Computed values

formula & symmetry & case & theory & remark & result & experimental value \\
\hline
CsSrH2F & P4/mmm & at 1.5 GPa & GGA-PBEsol & - & static dielectric constant ε$_{0}$ 17.9 & - \\
ClF$_{6}$Na & R$\bar{3}$ & - & PBE0-1/3 & without LO-TO splitting & highest Γ-point phonon frequency 605 cm^-1 & - \\
IrLaZn & P$\bar{6}$m2 & under uniaxial strain of +2.4% in the [1$\bar{1}$00] direction & HSEsol & - & cell volume per atom 21.3 Å³/atom & - \\
ordered Mg$_{0.25}$Zn$_{0.75}$Te & P$\bar{4}$3m & - & MACE-MPA-0+D3(BJ) (machine-learned potential) & - & cell volume per atom 29.8 Å³/atom & - \\
Cu$_{4}$KNb$_{2}$S$_{8}$Tl & Pm & ε$_{biax}$ = -2% in the (100) plane & r²SCAN & - & a-axis length 5.537 Å; cell parameter along the b axis 7.279 Å; unit-cell edge length c 9.362 Å; crystal density 4.286 g/cm3; average nearest-neighbor distance ⟨d$_{NN}$⟩ 2.422 Å; shortest center-to-vertex distance in the Nb coordination polyhedron 2.280 Å & - \\
Ag2CO3 & P21/m & at 5 GPa & GGA-PBEsol & - & calculated electronic band gap 0.51 eV & Ag2CO3 (monoclinic, P21/m) at ambient pressure: band gap = 2.5 eV \\
GaSiSr & Pmmm & - & GGA-PBEsol & - & enthalpy of formation -0.51 eV per atom & - \\
Zr2TiAu & P4/mmm & -1.6% biaxial strain in the (100) plane & PET-OMat-S (machine-learned potential) & without LO-TO splitting & highest Γ-point phonon frequency 250 cm^-1 & - \\
Ga$_{3}$Rh$_{2}$Y & P6/mmm & - & optB88-vdW & - & density of states N(E) averaged over approximately E$_{F}$ ± 0.2 eV 0.571 states/eV per atom & - \\
CdClO$_{2}$P & P2$_{1}$/m & - & r²SCAN+D4 & - & lowest optical-branch frequency at the BZ center (negative for an imaginary mode) -444.3 cm^-1; mean electronic dielectric constant ε$_{∞}$ 3.956; long-wavelength refractive index n$_{∞}$ averaged over polarisation directions 1.989 & - \\
Br$_{4}$ClCs$_{2}$OTa & I4mm & - & HSE & - & calculated electronic band gap 3.24 eV & - \\
Fe$_{3}$TiZr$_{2}$ & R$\bar{3}$m & - & PBEsol+SOC & - & density of states N(E) averaged over approximately E$_{F}$ ± 0.2 eV 0.831 states/eV per atom; maximum absolute site-resolved orbital moment m$_{orb}$ 0.046 μB & - \\
MgHgCdS3 & Imm2 & - & DFT-LDA & doubtful: it includes the strain energy of another functional's geometry & enthalpy of formation -0.80 eV per atom & - \\
BaMgPt2Al & I-4m2 & - & HSE & - & enthalpy of formation -0.91 eV per atom & - \\
GaY & Cmcm & - & optB88-vdW & - & density of states N(E) averaged over approximately E$_{F}$ ± 0.2 eV 0.849 states/eV per atom & - \\
WTi5 & R32 & - & MACE-MPA-0 (machine-learned potential) & - & elastic modulus C$_{11}$ 109.8 GPa; elastic modulus C$_{12}$ 167.9 GPa; elastic modulus C$_{13}$ 120.2 GPa; elastic modulus C$_{33}$ 207.8 GPa; elastic modulus C$_{44}$ 33.31 GPa & - \\